Computed values

MgAlTe2I in P3m1 by a calculation of masses (PBEsol's bands fitted to HSE06's, with spin-orbit coupling) → HSE06 Fermi surface complexity factor for electrons 9.2, HSE06 electron DOS mass 1.66 m₀, HSE06 conduction-band effective mass in the light-mass direction 0.27 m₀, HSE06 electron effective mass along the heaviest direction 1.50 m₀, minimum vertical separation between the two lowest conduction bands near the CBM (HSE06) 0.52 eV, assured electron Fermi-surface complexity factor N_v*K* at the HSE06 level 1.6
SrMg2Sb2 in P-3m1 by a calculation of masses (PBEsol's bands fitted to HSE06's, without spin-orbit coupling) → HSE06 Fermi surface complexity factor for electrons 6.4, HSE06 electron DOS mass 1.06 m₀, HSE06 conduction-band effective mass in the light-mass direction 0.22 m₀, HSE06 electron effective mass along the heaviest direction 1.28 m₀, minimum vertical separation between the two lowest conduction bands near the CBM (HSE06) 1.17 eV, assured electron Fermi-surface complexity factor N_v*K* at the HSE06 level 6.4
CdI2-type SiS2 by a calculation of masses (PBEsol's bands fitted to HSE06's, without spin-orbit coupling) → HSE06 Fermi surface complexity factor for electrons 15.5, HSE06 electron DOS mass 2.39 m₀, HSE06 conduction-band effective mass in the light-mass direction 0.26 m₀, HSE06 electron effective mass along the heaviest direction 4.84 m₀, minimum vertical separation between the two lowest conduction bands near the CBM (HSE06) 3.00 eV, assured electron Fermi-surface complexity factor N_v*K* at the HSE06 level 15.5